Simulation summary

| Formula | System | Theory | Remark | Mo 3d5/2 initial-state shift vs. Mo bound to 6 F in MoF₆(g) [eV] |
|---|---|---|---|---|
| clean (110) surface of InP | Mo atom (bonded to 6 F, and to P of the surface) of intact adsorbed MoF6, surface coverage 0.68 nm⁻² | r2SCAN ΔSCF on r2SCAN+rVV10 geometries | not checked against measurements; less sure for a transition metal in a compound | -1.55 |